Calculated properties

Formula; Space group; Case; Method; Remark; Result
Sr3FeN3; P63/m; neutral N vacancy, 28-atom cell; HSE06; -; "DOS near E_F (about ±0.4 eV) 0.132 states/eV per atom; spin polarization near E_F -16.05 %; total spin moment per cell 0.962 Bohr magnetons; largest local spin magnetic moment μ_spin 2.847 Bohr magnetons"
Co4 In1 Se8; F-43m; Bi_In center, site fraction 1/4; PBEsol; -; DOS near E_F (about ±0.4 eV) 0.637 states/eV per atom
A15 niobium-germanium; -; Li_Ge center, 25% Li doping; PBEsol+DMFT; -; "maximum PM-phase persistent d-shell moment 0.139 Bohr magnetons; instantaneous d-shell moment (maximum over sites) 1.739 Bohr magnetons"
beryllium diphosphide; C2/c; Li_Be center (site 2 of 2), site fraction 1/8; HSE06; -; "calculated width of the largest electronic gap close to E_F 1.017 eV; calculated gap between the highest occupied and lowest unoccupied levels 0.000 eV"
Mo1 Pd6 Ti1; Pmm2; Vac_Pd× center (site 3 of 4), 32 atoms per supercell, pure elements as reference; HSE06; doubtful: it includes the strain energy of another functional's geometry; E_f 2.12 eV
Cu2 Ge1 Hg1 S3 Se1; Cm; I_Se center, site fraction 1/4; r2SCAN+SOC; doubtful: it includes the strain energy of another functional's geometry; ΔE_sub 1.20 eV
Cd1 Se2 Zn1; Pmn2_1; -; Stillinger-Weber (force field); -; volume 25.1 Å3/atom
Ba5 S1 Se3 Te1; Imm2; -; MACE-MPA-0 (machine-learned potential); -; volume 37.8 Å3/atom
Sc3MnCu2Pb3; Amm2; -; N12; doubtful: it includes the strain energy of another functional's geometry; mixing energy relative to ScCuPb and ScMnPb in the P-62m structure 27.66 meV/atom
Lu5 Rh3; P6_3/mcm; Vac_Lu× center (8-fold site), 32 atoms per supercell; HSE06; -; DOS near E_F (about ±0.4 eV) 0.480 states/eV per atom
infinite-layer SrCuO2; -; Fe_Cu center, site fraction 1/8; PBEsol; -; ΔE_sub -1.33 eV
Ag1 Al2 Co1; I-4m2; -; HSE06; -; DOS near E_F (about ±0.4 eV) 0.259 states/eV per atom